DFT results

| Crystal | Symmetry | Theory | Remark | Result |
|---|---|---|---|---|
| La5AgTe8 | I-4, No. 82 | r2SCAN shifted to the HSE06 gap + spin-orbit coupling | - | long-wavelength refractive index 3.27; electronic dielectric constant 10.7; RI at 589 nm 4.18; long-wavelength Δn 0.043; birefringence value (Δn) at λ = 589 nm 0.209; threshold energy for direct absorption of 1 per micrometer 1.62 eV |
| La2Ni3AuGe4 | P-4m2, No. 115 | DFT-r2SCAN | metallic, and in good metals electrons carry most of the heat | Pugh's ratio B/G 2.14; longitudinal sound velocity 4.69 km s⁻¹; shear-wave speed cs 2.51 km s⁻¹; mean acoustic wave velocity 2.81 km s⁻¹; Debye temperature 319 K; minimal lattice thermal conductivity (k_min) 0.79 W/(m K) |
| C8H8N6NiS2 | P21/c | r2SCAN+rVV10 | - | n(Ni 3d) per atom summed over filled states 8.3; centre of gravity of the occupied Ni 3d states with respect to the top of the valence band -1.77 eV; n(C 2p) per atom summed over filled states 2.6; centre of gravity of the occupied C 2p states with respect to the top of the valence band -5.13 eV; n(N 2p) per atom summed over filled states 3.7; centre of gravity of the occupied N 2p states with respect to the top of the valence band -5.09 eV |
| Pd8Bi2As | P4/mmm, No. 123 | DFT-r2SCAN | - | n(As 4s) per atom summed over filled states 1.6; barycentre of the filled part of the As 4s band referenced to the Fermi energy -12.31 eV; n(As 4p) per atom summed over filled states 3.4; barycentre of the filled part of the As 4p band referenced to the Fermi energy -5.07 eV |
| K3CaF6 | P21/c, No. 14 | DFT-r2SCAN | - | mean K Bader volume 20.0 Å^3; mean Ca Bader volume 11.8 Å^3; mean F Bader volume 18.6 Å^3 |
| Mg5Ga3 | Cmmm, No. 65 | DFT-r2SCAN | - | wavelength of the dip in reflectivity 640 nm; dip reflectivity R_dip 77 % |
| La6Pt5 | C2/m, No. 12 | DFT-r2SCAN | - | reflectance at 450 nm 22 %; reflectance at 550 nm 62 %; reflectance at 633 nm 67 %; reflectance at 650 nm 67 % |
| Sr3MgBr8 | C222, No. 21 | r2SCAN+rVV10 | - | mean Sr Bader volume 19.5 Å^3; mean Mg Bader volume 6.1 Å^3; mean Br Bader volume 44.2 Å^3 |
| Ca3Pd3Cu | Cmcm, No. 63 | DFT-r2SCAN | - | Vzz(Cu) 4.96 ×10²¹ V/m²; copper electric field gradient (EFG) asymmetry parameter 0.63; magnitude of the Cu quadrupole coupling constant 26.4 MHz; max. NQR freq. (Cu) 14.0 MHz |
| EuGaGe | P63/mmc, No. 194 | DFT-r2SCAN | - | n(Ga 4p) per atom summed over filled states 2.0; barycentre of the filled part of the Ga 4p band referenced to the Fermi energy -3.36 eV; n(Ge 4s) per atom summed over filled states 1.2; barycentre of the filled part of the Ge 4s band referenced to the Fermi energy -8.97 eV; n(Ge 4p) per atom summed over filled states 2.8; barycentre of the filled part of the Ge 4p band referenced to the Fermi energy -2.98 eV |
| MgCrPd6 | P4/mmm, No. 123 | DFT-r2SCAN | - | magnitude of the Cr quadrupole coupling constant 2.21 MHz; max. NQR freq. (Cr) 1.11 MHz |
| TaFeIrPt | Pmmm, No. 47 | DFT-r2SCAN | - | modulus of rigidity (G) 142 GPa; Young's modulus of elasticity 360 GPa; Poisson's coefficient ν 0.27; density 17.8 g cm⁻³; bulk modulus 261 GPa; A^U 0.55 |